c-In2O3, Br incorporated on the O sublattice, charge +2, spin 1/2, about C1 symmetry, nucleus: In with 6 O at 2.08 to 2.30 Å, 2.3 Å from the atom with the most spin / HSE06 / quadrupole coupling eQVzz/h of ¹¹⁵In: 154 MHz / field-gradient asymmetry η: 0.68 / net spin on the atom (in its Voronoi cell): 0.000 electrons / net s spin on the atom (in its PAW sphere): -0.008 electrons / net p spin on the atom (in its PAW sphere): -0.003 electrons / net d spin on the atom (in its PAW sphere): 0.010 electrons